Calculated properties

Compound & System & Theory & Remark & Result \\
\hline
gas-phase reaction Hf(hmds)(OMe)3 → Hf(OMe)3 + hmds & hmds: bis(trimethylsilyl)amido & ωB97M-V//PBE0-D3(BJ) & not checked against measurements & ΔH_diss(298 K) of the bond 472.6 kJ/mol; ΔrG (298 K, 1 bar) 401 kJ/mol; ΔrG (500 K, 1 bar) 350 kJ/mol; ΔrG (700 K, 1 bar) 300 kJ/mol \\
gas-phase reaction MoO2Cl2 → MoO2Cl + Cl & - & ωB97M-V//PBE0-D3(BJ) & - & ΔH_diss(298 K) of the bond 401.9 kJ/mol; ΔrG (298 K, 1 bar) 358 kJ/mol; ΔrG (500 K, 1 bar) 328 kJ/mol; ΔrG (700 K, 1 bar) 298 kJ/mol \\
gas-phase reaction SiF3(OPh) → SiF3 + OPh & - & r²SCAN-D4//PBE0-D3(BJ) & not checked against measurements & ΔH_diss(298 K) of the bond 415.6 kJ/mol \\
gas-phase reaction SnCl4(AsH3) → SnCl4 + AsH3 & - & r²SCAN-D4//PBE0-D3(BJ) & not checked against measurements; a ligand is only loosely held & ΔH_diss(298 K) of the bond 5.0 kJ/mol \\